First-principles data

crystal  system  theory  remark  result
Al₂O₃(0001) (α phase, hydroxylated, terminal OH: 5.1 nm⁻², bridging OH: 5.1 nm⁻²)  surface O atom (bonded to 3 Al; accepting an H bond from O; 2.4 Å below the adsorbate-free surface's top heavy atom) beside intact adsorbed acetylacetone (enol), coverage 0.73 per nm²  r2SCAN+rVV10  a bond of the surface opens  minimum bond distance r_min(O–Al) 1.77 angstrom; longest O–Al bond length 1.91 angstrom; H···A hydrogen-bond length (accepted from O) 1.60 angstrom
clean (111) surface of aluminum  O atom (bonded to 3 Al of the surface) of reacted H2O2 (split into H2O (on Al) and O (on Al)), coverage 0.91 per nm²  r2SCAN+rVV10  other products may be lower  distance from O to the nearest surface Al atom 1.83 angstrom; longest O–Al(surf) bond length 1.85 angstrom; height h above the top non-H atom of the adsorbate-free slab 0.8 angstrom